DFT results

trigonal ZrAgKF6 (P312), at 5 gigapascals / HSE06 / calculated band gap 5.29 eV
monoclinic NiZr2Ge (P21/m) / HSE06 (remark: without LO-TO splitting) / maximum zone-center phonon frequency (no LO-TO splitting) 244 1/cm
monoclinic Zn2Ag2TeO6 (C2/m) / PBEsol / direction-averaged hole mass m_h (harmonic mean) 1.643 mₑ / G_VRH 25.04 GPa / VRH Young's modulus 68.11 GPa / Voigt-Reuss-Hill Poisson ratio ν_VRH 0.360 / polycrystalline longitudinal elastic wave velocity v_l 4.301 km/s
trigonal In4PSb3 (P3m1) / HSE06 / volume per atom 32.6 Å3/atom
Sn2GeSi (P-4m2), -0.5% biaxial strain in the (001) plane / HSE06 / calculated min. direct gap 0.658 eV
tetragonal Ni2B (I4/mcm), -2% (001) biaxial strain / PBEsol / calculated band gap 0.00 eV; vs observed: unstrained Ni2B (I4/mcm): band gap = 0 eV (metallic, no gap)
AuInSn (F-43m) / PET-OMAD-S (machine-learned potential) (remark: without LO-TO splitting) / maximum zone-center phonon frequency (no LO-TO splitting) 116 1/cm
trigonal MoVSi2C4 (P3m1) / r2SCAN-L / heat of formation 0.00 eV/atom